DFT results

Crystal & Symmetry & System & Functional & Phonon-limited resistivity at 77 K by Ziman's formula in r2SCAN, with any correction for spin-orbit coupling [μΩ cm] \\
\hline
Hf$_4$B$_4$BiS & P$\bar{6}$m2 & spin-orbit: if heavy & the Boltzmann equation for a metal (r²SCAN, scaled by Ziman's formula, with PBEsol's spin-orbit correction) & 3.75 \\
Zr$_4$B$_4$BiS & P$\bar{6}$m2 & spin-orbit: if heavy & the Boltzmann equation for a metal (r²SCAN, scaled by Ziman's formula, with PBEsol's spin-orbit correction) & 3.22 \\
Li2AuSn & F-43m & spin-orbit: if heavy & the Boltzmann equation for a metal (r²SCAN, scaled by Ziman's formula, with PBEsol's spin-orbit correction) & 2.10 \\
Ta$_2$ZrN & P4/nmm & - & the Boltzmann equation for a metal (r²SCAN, scaled by Ziman's formula, with PBEsol's spin-orbit correction) & 6.14 \\
Hf2ZrN & Cmmm & - & the Boltzmann equation for a metal (r²SCAN, scaled by Ziman's formula, with PBEsol's spin-orbit correction) & 3.48 \\
TiHfN & Cmmm & spin-orbit: if heavy & the Boltzmann equation for a metal (r²SCAN, scaled by Ziman's formula, with PBEsol's spin-orbit correction) & 3.18 \\
PdIrMg$_4$ & I422 & spin-orbit: if heavy & the Boltzmann equation for a metal (r²SCAN, scaled by Ziman's formula, with PBEsol's spin-orbit correction) & 1.25 \\
Hf$_3$ScB$_8$ & P6/mmm & spin-orbit: if heavy & the Boltzmann equation for a metal (r²SCAN, scaled by Ziman's formula, with PBEsol's spin-orbit correction) & 0.47 \\
Hf$_2$CN & R$\bar{3}$m & - & the Boltzmann equation for a metal (r²SCAN, scaled by Ziman's formula, with PBEsol's spin-orbit correction) & 1.11 \\
VHfP & Pnma & spin-orbit: if heavy & the Boltzmann equation for a metal (r²SCAN, scaled by Ziman's formula, with PBEsol's spin-orbit correction) & 4.56 \\
In$_3$SbSe$_2$ & I4/mmm & - & the Boltzmann equation for a metal (r²SCAN, scaled by Ziman's formula, with PBEsol's spin-orbit correction) & 6.99 \\
Pt$_5$MgSi & P4/mmm & spin-orbit: if heavy & the Boltzmann equation for a metal (r²SCAN, scaled by Ziman's formula, with PBEsol's spin-orbit correction) & 4.07 \\
Hf$_2$Ca$_2$N$_3$ & R$\bar{3}$m & spin-orbit: if heavy & the Boltzmann equation for a metal (r²SCAN, scaled by Ziman's formula, with PBEsol's spin-orbit correction) & 2.15 \\
cubic ReO$_3$ & Pm$\bar{3}$m & - & the Boltzmann equation for a metal (r²SCAN, scaled by Ziman's formula, with PBEsol's spin-orbit correction) & 0.37 \\
BiY$_3$Sb$_2$ & Immm & spin-orbit: if heavy & the Boltzmann equation for a metal (r²SCAN, scaled by Ziman's formula, with PBEsol's spin-orbit correction) & 4.95 \\
Hf$_2$MgN$_3$ & P$\bar{3}$m1 & spin-orbit: if heavy & the Boltzmann equation for a metal (r²SCAN, scaled by Ziman's formula, with PBEsol's spin-orbit correction) & 8.53 \\
Al$_2$CdMgAc & P4$_2$/mmc & spin-orbit: if heavy & the Boltzmann equation for a metal (r²SCAN, scaled by Ziman's formula, with PBEsol's spin-orbit correction) & 2.77 \\
Mg2HfN2 & P-3m1 & spin-orbit: if heavy & the Boltzmann equation for a metal (r²SCAN, scaled by Ziman's formula, with PBEsol's spin-orbit correction) & 0.72 \\
Mo$_3$Ta & Fm$\bar{3}$m & spin-orbit: if heavy & the Boltzmann equation for a metal (r²SCAN, scaled by Ziman's formula, with PBEsol's spin-orbit correction) & 0.69 \\
ZrMgSb & I4/mmm & - & the Boltzmann equation for a metal (r²SCAN, scaled by Ziman's formula, with PBEsol's spin-orbit correction) & 3.00 \\
AcMgAl3 & I-4m2 & spin-orbit: if heavy & the Boltzmann equation for a metal (r²SCAN, scaled by Ziman's formula, with PBEsol's spin-orbit correction) & 4.29 \\
Bi$_3$Pt & Im$\bar{3}$ & - & the Boltzmann equation for a metal (r²SCAN, scaled by Ziman's formula, with PBEsol's spin-orbit correction) & 35.02 \\
Re$_2$Nb$_3$N$_4$ & P6$_3$/mmc & spin-orbit: if heavy & the Boltzmann equation for a metal (r²SCAN, scaled by Ziman's formula, with PBEsol's spin-orbit correction) & 3.93 \\
Th$_4$C$_3$Sb & R$\bar{3}$m & spin-orbit: if heavy & the Boltzmann equation for a metal (r²SCAN, scaled by Ziman's formula, with PBEsol's spin-orbit correction) & 7.39 \\